Calculations on Zn2GeSiN4 (space group No. 31) with Boltzmann equation in the hybrid HSE06 yield a relative coherence contribution to the lattice thermal conductivity at 300 K (BTE, HSE06) of 0.32 %, an anisotropy factor κ_lat(max)/κ_lat(min) at T = 300 K from the BTE with the HSE06 hybrid functional of 1.25, a HSE06 Boltzmann-transport lattice thermal conductivity κl along the poorest-conducting direction at 300 K of 51.49 W/(m·K), a mode-averaged relative phonon linewidth ⟨Γ/ω⟩ (HSE06 + BTE, 300 K) of 0.56 % and a directionally averaged HSE06 κL at 300 K of 59.7 W/(m·K).
Calculations on Al2GeTe (space group No. 122) with Boltzmann equation in the hybrid HSE06 yield a relative coherence contribution to the lattice thermal conductivity at 300 K (BTE, HSE06) of 0.63 %, a κL,max/κL,min (HSE06, 300 K) of 1.08, a κL along the lowest-κL direction (HSE06, 300 K) of 21.37 W/(m·K), a mode-averaged phonon linewidth normalized by frequency at 300 K with the HSE06 hybrid functional of 0.7 % and a direction-averaged lattice thermal conductivity κ_lat at 300 K from the HSE06 phonon BTE of 22.47 W/(m·K).